Sc₂SnSe₂Te₂ [P1, triclinic] / r²SCAN (remark: doubtful: the gap is so narrow that the bands may be inverted) / hole eff. mass (directional harmonic avg.): 0.352 m_0